Calculated properties

According to r2SCAN on HSE06 geometries, the point defect Ir_Ga in IGZO (space group P2/m) (Ga and Zn ordered in rows, charge 0, spin 1, about Cs symmetry, nucleus: Ir with 5 O at 2.02 to 2.10 Å, part of the defect and with the most spin) has a Voronoi spin population of the atom of 1.386 electrons.
At the LAK on r2SCAN geometries level, an O atom (bonded to 1 In, 1 Ga and 1 Zn; 2.85 Å from the defect) at an O vacancy (charge 0; the missing O was bonded to 1 In and 2 Ga; nearest metals Ga at 1.5 Å, Ga at 1.6 Å, In at 2.3 Å, Zn at 2.9 Å and Zn at 2.9 Å) in amorphous In-Ga-Zn oxide (In:Ga:Zn = 1:2:1) (remark: such values missed their lab check; a learned potential made the glass; the sign means little, as η is near 1) shows a ¹⁷O quadrupole coupling C_Q (eQV_zz/h) of 4.24 MHz.
At the PBEsol ΔSCF on r2SCAN geometries level, the S_O–Zr_Hf complex in monoclinic hafnium dioxide (charge 0, on the O site with 3 Hf at 2.04 to 2.14 Å, atom: Zr with 6 O at 2.04 to 2.28 Å and 1 S at 2.55 Å, part of the defect) (remark: such values missed their lab check, which had only other elements) shows a Zr 3d core-level binding energy shift relative to substitutional Zr on the Hf site in charge state 0 of -0.17 eV.
At the HSE06 on r2SCAN geometries level, a Ga atom (bonded to 5 O; to 4 O without the defect; 3.43 Å from the defect) at interstitial H (charge -1; as a hydroxyl; nearest metals Zn at 2.4 Å, Zn at 2.5 Å, Ga at 2.6 Å, Zn at 2.7 Å and Ga at 2.9 Å) in amorphous gallium-zinc oxide (1:1 Ga:Zn) (remark: such values missed their lab check; a learned potential made the glass; metals trap two of the electrons; the sign means little, as η is near 1) shows a NQCC C_Q for Ga-71 of -8.8 MHz.